Simulation summary

With transition-state theory on rev-vdW-DF2//r2SCAN+rVV10, we obtain for the reaction AsH3(g) → AsH2* + H* (dissociative adsorption) at the two atoms of one dimer (bare Ge and bare Ge) on otherwise H-passivated Si(001)-2×1 surface (periodic surface cell, 2.36 nm²) (remark: r2SCAN+rVV10 missed its lab check on barriers) a log10 k (s⁻¹) for barrier crossing from the adsorbed state, 800 °C of 9.6 and a log10 k (s⁻¹) for barrier crossing from the adsorbed state, 1000 °C of 10.0. Calculations on the reaction AsHC(CH3)3* → AsH* + H* + CH2C(CH3)2(g) (β-hydride elimination; the group's β H atom goes to a surface Si atom that is two bonds from its site) at the two atoms of one dimer (Si-AsHC(CH3)3 and Si-H) on otherwise clean Si(001)-2×1 (2.36 nm² cell) with transition-state theory on r2SCAN+rVV10 (remark: not checked against measurements; a bare dimer is flat rather than buckled in some state) yield a log10(k/s⁻¹) at 400 °C of 3.8, a log10(k/s⁻¹) at 600 °C of 5.9, a log10(k/s⁻¹) at 800 °C of 7.3 and a log10(k/s⁻¹) at 1000 °C of 8.3. Calculations on the etch step (*O)3SiF + HCl(g) + H2O(g) → (*O)2SiClF + *OH + H2O(g) (HCl breaking the Si-O back bond, with H2O as the proton's relay) on amorphous SiO<sub>2</sub> with a surface OH density of 4.1 nm⁻² (Si site with initial bond lengths Si-F 1.58 Å and Si-O 1.60, 1.61, 1.63 Å, breaking the 1.63 Å bond, 1.45 nm² cell) with transition-state theory on HSE06-D3(BJ)//r2SCAN+rVV10 with a ωB97M-V cluster correction (remark: r2SCAN+rVV10 missed its lab check on barriers; a lower path may exist; one patch of a glass that a learned potential made; one site of one small amorphous model; the reference surface relaxed to a lower form; the surface is metastable, as it has a lower form) yield a log₁₀ of the surface reaction rate constant k (s⁻¹) from the adsorbed state at 25 °C of -5.8, a log₁₀ of the surface reaction rate constant k (s⁻¹) from the adsorbed state at 250 °C of 2.2 and a log₁₀ of the surface reaction rate constant k (s⁻¹) from the adsorbed state at 600 °C of 6.5. Calculations on the reaction N-H* + SiHCl3 → N-SiCl3* + H2 (first ligand exchange) on (0001) face of β-Si<sub>3</sub>N<sub>4</sub> bearing 6.0 NH<sub>2</sub> and 6.0 NH per 100 Å² (slab area 1.50 nm² per cell) with transition-state theory on rev-vdW-DF2//r2SCAN+rVV10 (remark: r2SCAN+rVV10 missed its lab check on barriers) yield a log10 k for the surface reaction of the adsorbed reactant (k in s⁻¹, 300 °C) of 2.1 and a log10 k for the surface reaction of the adsorbed reactant (k in s⁻¹, 400 °C) of 3.5.